First-principles data

According to r2SCAN+rVV10, trigonal MoGe3P5 [#147] has a volume of 19.9 Å³ per atom.
According to r2SCAN, hexagonal intermetallic CrRu3 [#194] (no spin) has a bulk modulus of 321 GPa.
According to r2SCAN, monoclinic barium cobalt iron nitride (Ba4CoFeN4) [#11] has a volume of 22.4 Å³ per atom.
According to r2SCAN, a (001) slab of tetragonal tantalum iron carbide (TaFeC) [#123] has a surface energy of 2.28 J/m².
According to r2SCAN+rVV10, rhombohedral copper nickel sulfide (Cu2Ni3S4) [#166] (remark: the magnetic order is undecided) has a net moment of 0.00 μB per atom.
At the r2SCAN level, orthorhombic nickel niobium silicide (Ni2NbSi) [#31] shows a density of 7.81 g/cm³, an energy above competing phases of 85 meV/atom, a cohesive energy of 5.65 eV/atom and a states at Fermi level of 0.57 per eV per atom.
At the r2SCAN level, orthorhombic yttrium copper oxide (YCu3O3) [#56] shows a volume of 13.6 Å³ per atom.
According to r2SCAN, monoclinic magnesium tin oxide (MgSnO3) [#12] (no spin) has an energy of formation of -2.24 eV per atom.
At the r2SCAN level, orthorhombic titanium tin oxide (TiSnO4) [#26] shows an energy of formation of -2.48 eV per atom.
According to r2SCAN+rVV10, monoclinic PAt3O4 [#11] has an energy of formation of -1.06 eV per atom.
At the r2SCAN+DMFT at 600 K with a fixed double counting level, tetragonal nickel palladium indium selenide (Ni2Pd9InSe2) [#123] (double counting: fixed, bands: r2scan, kelvin: 600) shows a magnetic ions' share of the states at the poorer edge of the gap by DMFT, taken as 0 if there is no gap or a wide band sets it of 0.00 %.
At the r2SCAN level, Sr2Lu2O5 [Pbam] shows a density of 7.49 g/cm³, an energy above competing phases of 56 meV/atom and a cohesive energy of 6.37 eV/atom.
At the r2SCAN+U level, Cu2NiF8 [Pbcn] shows a theoretical band gap of 0.98 eV.
According to r2SCAN, tetragonal intermetallic ZrAu [#129] (no spin) has a density of 12.01 g/cm³, a cohesive energy of 5.16 eV/atom and a states at Fermi level of 0.517 per eV per atom.
At the r2SCAN+U level, orthorhombic iron rhodium oxide (FeRhO3) [#33] shows a largest atomic moment of 3.88 μB, a magnetisation of 0.00 T and a lead of parallel spins over the best other order of -115 meV per magnetic atom.
According to r2SCAN+U+rVV10, trigonal cobalt hafnium tin oxide (CoHfSnO6) [#150] has an energy of formation of -2.18 eV per atom.
According to r2SCAN+U, monoclinic cesium nickel iron oxide (Cs2NiFeO4) [#5] has a net moment of 0.00 μB per atom.
According to r2SCAN, tetragonal Ba3MoOSe4 [#123] has a net moment of 0.00 μB per atom.
At the PBEsol+DMFT at 600 K with a fixed double counting level, Zr2Nb3Fe7 [P-3m1] (double counting: fixed, bands: pbesol, kelvin: 600) shows a magnetic ions' share of the states at the poorer edge of the gap by DMFT, taken as 0 if there is no gap or a wide band sets it of 0.00 %.
At the r2SCAN level, cubic intermetallic PdPt7 [#225] shows a bulk modulus of 254 GPa.
At the r2SCAN level, SrAl3Ge2 [R-3m] shows a density of 3.94 g/cm³, a cohesive energy of 3.68 eV/atom and a states at Fermi level of 0.18 per eV per atom.
According to r2SCAN+rVV10, monoclinic aluminum tin oxide (Al2SnO5) [#15] has a theoretical band gap of 3.85 eV.
According to HSE06 fit to orders, Monte Carlo, rhombohedral Ni3Fe6TeO15 [#161] (transition: Néel) has a Néel temperature by the fit to orders in HSE06 of 548 K.
According to r2SCAN, NiTaN2 [C2/m] has a density of 9.10 g/cm³, an energy above competing phases of 206 meV/atom, a cohesive energy of 6.19 eV/atom and a states at Fermi level of 0.03 per eV per atom.